Simulation summary

crystal  symmetry  case  method  remark  result
GaIn₂P₃  I4̄m2  biaxially strained by -2.25% in the (001) plane, cell otherwise fixed  SCAN  -  calculated smallest valence-to-conduction band gap at the same k-point 1.381 eV
Bi₂AsSeS  C2/m  -  DFT-HSE06  doubtful: it includes the strain energy of another functional's geometry  mixing enthalpy with respect to C2/m Bi₂AsS₂ and C2/m Bi₂AsSe₂ -0.848 meV atom⁻¹
Al₃RuIrMo₃  P3m1  -  BLYP  -  volume 16.5 Å^3/atom
Hf₂N₂Se  C2/m  -  PET-OMat-S (machine-learned potential)  -  volume 15.1 Å^3/atom